Calculated properties

According to GGA-PBEsol, manganese substituting for molybdenum in Mo$_{2}$N$_{4}$TaW [No. 187] (1 in every 8 substituted) has a density of states within about 0.4 eV of the Fermi level of 0.343 states/eV per atom, a spin polarisation near the Fermi level of 1.77 %, a net spin moment of the cell of 2.367 μB and a largest spin moment on one atom of 2.683 μB.

According to DFT-LDA, MgCdHg3ZnTe6 [P1] has a calculated band gap of 0.2 eV.